Calculated properties

GaN, Mn-Li pair (Mn<sub>Ga</sub>–Li<sub>i</sub>), charge 0, spin 5/2, about Cs symmetry, nucleus: Mn with 4 N at 1.99 to 2.15 Å and 1 Li at 2.31 Å, part of the defect and with the most spin; DD-PBE0 on HSE06 geometries (remark: transition-metal guests' couplings missed their lab check; the orbital term is left out, and may be large); isotropic part of the manganese-55 hyperfine interaction -84.8 MHz; dipolar part T of the ⁵⁵Mn hyperfine interaction (A∥ = a<sub>iso</sub> + 2T) -0.47 MHz